Calculated properties

## HfO₂ (Pca2₁), titanium substitutional on hafnium, with the pure elements as reservoirs
HSE06 hybrid DFT results
remark: a hybrid suits this metal reservoir poorly; not checked against measurements
midgap formation energy: 1.84 eV
most stable charge state with the Fermi level at midgap: 0.00 e
defect formation energy ΔHD,q (q = +2, EF = EV): -0.02 eV
defect formation energy ΔHD,q (q = 0, EF = EV): 1.84 eV
defect formation energy ΔHD,q (q = -1, EF = EV): 5.56 eV
defect formation energy ΔHD,q (q = -2, EF = EV): 10.77 eV

## an O vacancy in amorphous In-Ga oxide (In:Ga = 1:2), 180-atom sample no. 4
HISS + transition-state theory with r²SCAN prefactors results
remark: a learned potential made the glass; not checked against measurements; corrected for the glass's own relaxation
activation energy of the defect diffusion coefficient, charge +2, 100–400 °C: 1.53 eV
log10 of the diffusion pre-exponential factor D0 in cm²/s, charge state +2, 100 to 400 °C: -1.1

## Si₂N₂O (Cmc2₁), defect pair of the hydrogen interstitial and antisite nitrogen on the oxygen sublattice, charge +1, spin 1/2, about Cs symmetry, nucleus: Si with 1 O at 1.62 Å and 3 N at 1.72 to 1.73 Å, 3.84 Å from the atom with the most spin, mean of 2 alike
DD-PBE0 on HSE06 geometries results
remark: the isotropic part lacks core polarization
isotropic hyperfine interaction with the ²⁹Si nucleus: 2.04 MHz
²⁹Si anisotropic hyperfine parameter b (with A∥ = a + 2b): -0.25 MHz

## a bilayer of α-In2Se3 (fourfold side down) on α-In2Se3 (fourfold side up) sliding from AcBbA BaAcB to AcBbA CbBaC stacking, sites lettered from the bottom, anions in capitals
r²SCAN+rVV10 results
remark: not checked against measurements
lattice parameter fixed to that of the isolated monolayer: 4.028 Å
magnitude of the electrostatic potential step across a lone α-In2Se3 layer on this lattice: 1.364 V
interlayer binding energy (in AcBbA CbBaC stacking): 15.10 meV/Å²
peak interlayer shear stress (out of AcBbA CbBaC stacking): 321 MPa

## gaseous MoO2I
ωB97M-V//ωB97X-D3(BJ) results
2S + 1 of the lowest-energy spin state: 2

## Si(100)-2×1 surface with one OH and one H per dimer and all OH groups aligned on one side of the row, reaction O-H* + InMe3 → O-InMe2* + CH4 (first ligand exchange), 1.18 nm² cell
transition-state theory on rev-vdW-DF2//r²SCAN+rVV10 results
remark: r2SCAN+rVV10 missed its lab check on barriers
decadic logarithm of the unimolecular rate constant (s⁻¹) for reaction of the adsorbed complex at 300 °C: 9.8
decadic logarithm of the unimolecular rate constant (s⁻¹) for reaction of the adsorbed complex at 400 °C: 10.5

## clean Ru(0001), C atom (bonded to 3 H and Si; one of 3 alike) of intact adsorbed SiMe3(NMe2), coverage 0.99 per nm²
RPBE ΔSCF on r²SCAN+rVV10 geometries results
remark: not checked against measurements; the hole is probably overscreened in this small cell; a charge-transfer final state, so the main line may lie higher
C 1s BE shift from C attached to 3 H and one Si in TMSDMA vapor, after addition of the adsorbate-free substrate's work function: 0.30 eV

## amorphous SiO2 with 4.1 OH per nm², reaction O-H* + Ru(tmm)(CO)3 → O-Ru(CO)3(tmm·H)* (Ru(tmm)(CO)3 = tricarbonyl(trimethylenemethane)ruthenium) at a full inhibitor layer of trimethoxy(phenyl)silane (bound by SiPh(OMe)3 + H* → SiC8H11O2* + CH4O; 2.1 per nm²), 1.45 nm² cell, gas at 10 Pa
transition-state theory on rev-vdW-DF2//r²SCAN+rVV10 results
remark: not checked against measurements; one patch of a glass that a learned potential made; the slab has a lower form; with estimated vibrations
Ea(from adsorbed state, 250 °C) in the Arrhenius rate law: 1.74 eV
log10 k_fwd (k_fwd in s⁻¹, adsorbed reactant) at 250 °C: -4.8
log10 kr (reverse reaction, kr in s⁻¹) at 250 °C: 4.4
log10 of the forward turnover frequency in s⁻¹ at 250 °C, neglecting the reverse reaction: -13.7

## gas-phase reaction Bi(NHMe)3 → BiH(NHMe)2 + HN=CH2
transition-state theory on ωB97M(2)//PBE0-D3(BJ) results
remark: not checked against measurements
log10(k∞/s⁻¹) at 200 °C: -7.8
log10(k∞/s⁻¹) at 300 °C: -4.1
log10(k∞/s⁻¹) at 400 °C: -1.5

## Nb (Im-3m), silicon diffusing by the vacancy mechanism, on Nb's site, paired with a vacancy of Nb
RPBE on r²SCAN geometries results
remark: the same calculation in r2SCAN missed its lab check on differences between solutes
Q with thermal equilibrium vacancies: 3.00 eV
activation energy for diffusion with a frozen-in vacancy concentration: 0.39 eV

## H₃PO₄-assisted hydrolysis of the Si–O bond in the silicon oxynitride cluster model Si(NH₂)₃-OSiH₃ in aqueous solution, 3 further explicit waters, etchant at 1 mol/L, associative path
PBE0-D3(BJ)/SMD//B3LYP-D4 results
remark: this method missed its lab check; probably overstates the barrier, as another protonated group would leave first
Gibbs free energy of activation ΔG‡ at 25 °C for the greatest climb from the reactants or any previously reached minimum (whether or not on the path): 97.7 kJ/mol
common logarithm of the transition-state theory (TST) rate per bond per second in 1 molar etchant at 25 °C: -4.3

## a-InGaZnO₄ cooled at a rate of 270 × 10¹² K/s, O atom (of a hydroxyl; neighbours Zn at 2.08 Å (which has 5 O), Zn at 2.11 Å (4 O), In at 2.19 Å (5 O); H at 0.975 Å; 0.98 Å from the defect) at interstitial H (charge +1; as a hydroxyl; nearest metals Zn at 2.5 Å, Zn at 2.5 Å, In at 2.7 Å, Ga at 3.0 Å and Ga at 3.0 Å), 1 eV broadening, energy scale calibrated to ZnO's measured peak
r²SCAN with half a core hole results
remark: not checked against measurements; a learned potential made the glass
O K-edge σ_abs at peak 1 of 3: 1.13 Mb
σ_peak (O K-edge, 2nd of 3 peaks): 1.41 Mb
oxygen K-edge X-ray absorption cross section at peak 3 of 3: 0.86 Mb

## non-crystalline In–Ga–Zn oxide with [In]:[Ga]:[Zn] = 1:3:6, O atom (bonded to 1 In, 2 Ga and 1 Zn at 1.84 to 2.36 Å), defect-free, quenched sample 2
r2SCAN meta-GGA results
remark: such values missed their lab check; a learned potential made the glass
¹⁷O QCC (C_Q): 3.38 MHz
electric-field-gradient (EFG) asymmetry η: 0.48

## gaseous TiF(NMe2), name: (dimethylamido)fluorotitanium
ωB97M-V//ωB97X-D3(BJ) results
remark: not checked against measurements
first vertical ionization energy: 6.64 eV
first adiabatic ionization energy: 6.50 eV
vertical first electron affinity: 0.53 eV
adiabatic EA: 0.65 eV
anion vertical electron detachment energy (VEDE): 0.67 eV

## wurtzite ZnO, iridium substitutional on zinc, in the growth that favours it most, with chemical potentials relative to the elements of 0 eV for Ir and -1.86 eV for Zn
r²SCAN with HSE06 band edges results
remark: not checked against measurements
defect formation energy ΔHD,q (q = +2, EF = EV): -0.01 eV
defect formation energy ΔHD,q (q = +1, EF = EV): 1.73 eV
defect formation energy ΔHD,q (q = 0, EF = EV): 3.72 eV
defect formation energy ΔHD,q (q = -1, EF = EV): 6.49 eV
midgap formation energy: 2.53 eV

## Nb impurity at the Mo(110)/bcc-Ta(110) coincidence-site-lattice interface, one solute atom per 0.63 nm², matched at 9:8 surface cells, rotated by 19.5°, Ta strained by 1.1% and 1.1%
r2SCAN meta-GGA results
remark: this method missed its lab check; an idealized interface, with no sites tried inside the Ta; an atom of the conductor has entered the other material
free-surface minus interface segregation energy per solute atom (Rice-Wang, negative = embrittling), with the solute on the Ta fracture surface: 1.34 eV
change in work of separation per unit area (solute on the Ta fracture surface): 0.34 J m⁻²

## non-crystalline In–Ga–Zn oxide with [In]:[Ga]:[Zn] = 2:2:1, In atom (bonded to 6 O; 3.47 Å from the defect) at interstitial H (charge +1; as a hydroxyl; nearest metals Ga at 2.3 Å, Ga at 2.5 Å, Ga at 2.6 Å, In at 2.7 Å and In at 3.5 Å)
HSE06 on r²SCAN geometries results
remark: such values missed their lab check, which had only other elements; a learned potential made the glass; includes a lasting rearrangement of the glass
¹¹⁵In quadrupolar coupling constant C_Q: -210 MHz

## β-Si₃N₄ (P6₃/m), defect pair of the oxygen interstitial and a silicon monovacancy, charge +3, spin 1/2, about C1 symmetry, nucleus: Si with 4 N at 1.71 to 1.77 Å, 2.68 Å from the atom with the most spin
DD-PBE0 on HSE06 geometries results
remark: the isotropic part lacks core polarization
isotropic hyperfine interaction with the ²⁹Si nucleus: -35.3 MHz
²⁹Si anisotropic hyperfine parameter b (with A∥ = a + 2b): -3.89 MHz

## NbCl₅/hydroxylated α-Al₂O₃(0001), bridging OH density 15.3 nm⁻², coverage 0.73 per nm², intact
r²SCAN+rVV10 results
remark: a bond of the surface opens
adsorbate net charge from Bader analysis: -0.20 e
adsorption-induced vacuum level shift: 1.51 eV

## hexafluoroacetylacetone (enol) adsorbed on Ge(100)-(2×1), with one Cl on each dimer atom, coverage 0.78 per nm², intact
RPBE-D3//r²SCAN+rVV10 results
remark: not checked against measurements
Ead (negative values indicate attraction to the surface): -0.28 eV

## Cl on O's site in amorphous Ga-Zn oxide (Ga:Zn = 1:2), at an O site originally bonded to Ga at 1.83 Å, Ga at 1.85 Å, Zn at 1.99 Å
r2SCAN meta-GGA results
remark: a learned potential made the glass; not checked against measurements; one site in one model; includes a lasting rearrangement of the glass
O-vacancy filling reaction energy vs. ½Cl₂ (q_empty = 0, q_filled = +1, EF at CBM, favorable below zero): -2.13 eV
O-vacancy filling reaction energy vs. ½Cl₂ (q_empty = +2, q_filled = +1, EF at CBM, favorable below zero): -3.16 eV

## gaseous InCl2(OEt), name: dichloro(ethoxo)indium
ωB97X-D3(BJ) results
In Hirshfeld charge: 0.72 e
least positive Hirshfeld charge at a single Cl center: -0.24 e
maximum Hirshfeld partial charge among the Cl atoms: -0.23 e
Hirshfeld fragment charge of the ethoxido ligand: -0.25 e

## SiHF₂* → SiF₂* + H* step on the Si-terminated RhSi(011) slab (MnP prototype, axes b < a < c)
harmonic transition-state theory on rev-vdW-DF2 results
remark: this method missed its lab check on barriers
decadic logarithm of the forward rate coefficient in s⁻¹ at 200 °C: 11.0
decadic logarithm of the forward rate coefficient in s⁻¹ at 300 °C: 11.4
decadic logarithm of the forward rate coefficient in s⁻¹ at 400 °C: 11.7
log10(k_rev/s⁻¹) at 300 °C, per site at unit coverages: 9.4

## Pt cluster with 5 atoms on Cu(100), lowest heaped or upright form
r²SCAN+rVV10 results
shortest Pt-Pt bond length in the cluster: 2.54 Å
minimum distance to surface Cu atoms: 2.43 Å
Q_Bader of the cluster: -1.53 e
net Hirshfeld spin moment of the cluster: 0.0 Bohr magnetons
cluster/support interaction energy with the isolated cluster kept at its adsorbed geometry (positive for attraction): 13.78 eV

## thermal ALD of Rh on Rh(111) from Rh(C2H4)2Cp, then O2, then CH3OH, doses: 10 Pa for 2 s then 100 Pa for 10 s then 100 Pa for 10 s, with 5 s purges
a mean-field microkinetic model on optB88-vdW//rev-vdW-DF2 (worse than guessing on published processes) results
remark: this model missed its lab check; depends on steps whose barriers are unknown; the model has no sink for the precursor's carbon, so any that stays limits growth; no sign that the precursor is stable
high-temperature end of the ALD window for a scan from 50 to 400 °C: 400 °C

## dissociative (e,2e) reaction of gas-phase AuCl yielding Au⁺ and atomic Cl
B2GP-PLYP-D3(BJ)//ωB97X-D3(BJ) results
remark: not checked against measurements
thermochemical reaction threshold ΔE(0 K): 12.07 eV

## aqueous conversion of [Ge(C2H5O2)(OH)3] (tetrahedral, singlet, ligand bound by 1 alcohol O, protonated at alcohol O) to [Ge(C2H4O2)(OH)2] (tetrahedral, singlet, ligand bound by 2 alcohol O), balanced by liquid water; ligand, in any protonation state: ethylene glycol
LC-ωPBE-D3(BJ)/SMD//B3LYP-D4 with no outer waters results
remark: not checked against measurements
standard Gibbs free energy change at 25 °C: 5.5 kJ/mol

## isolated Co adatom on a pseudomorphic Mo monolayer on Ta(110)
r²SCAN+rVV10 results
remark: the added element's arrangement is assumed
distance to the closest Mo atom at the energetically most favorable site: 2.37 Å
adsorption height at the most stable site, measured from the clean surface's topmost atom: 1.69 Å
Bader charge at the most stable site: -0.29 e
magnitude of the adatom's Hirshfeld magnetic moment (spin only) at the lowest-energy site: 1.90 Bohr magnetons

## isolated W adatom on a pseudomorphic Nb monolayer on Mo(110)
r²SCAN+rVV10 results
remark: this method missed its lab check on metal adatoms; the added element's arrangement is assumed
adsorption energy relative to the free atom (negative = bound): -5.397 eV

## non-crystalline In–Ga–Zn oxide with [In]:[Ga]:[Zn] = 5:1:3, O atom (bonded to 2 In and 2 Zn; 3.85 Å from the defect) at interstitial H (charge +1; as a hydroxyl; nearest metals Zn at 2.4 Å, In at 2.7 Å, Ga at 2.8 Å, In at 2.8 Å and Zn at 3.0 Å)
r2SCAN meta-GGA results
remark: not checked against measurements; a learned potential made the glass; without the cell's charged background, about 0.2 eV higher per unit of positive charge; with the core hole its sign may differ
initial-state chemical shift of the O 1s binding energy from its mean in the defect-free film: 0.49 eV
initial-state O 1s core-level binding energy shift relative to the same atom in the defect-free structure: 0.30 eV

## gas-phase reaction Mg(OMe)2 + H2O → Mg(OH)(OMe) + MeOH
PBE0-D3(BJ) results
remark: not checked against measurements
ΔH(298 K) of reaction: 0.9 kJ/mol
ΔS(298 K, 1 bar) for the reaction: 38 J/(mol K)

## tetragonal BaTiO₃, germanium substitutional on barium, with the pure elements as reservoirs
r²SCAN with HSE06 band edges results
remark: the perfect host is probably unstable at 0 K; not checked against measurements
midgap formation energy: 5.07 eV
most stable charge state with the Fermi level at midgap: 1 e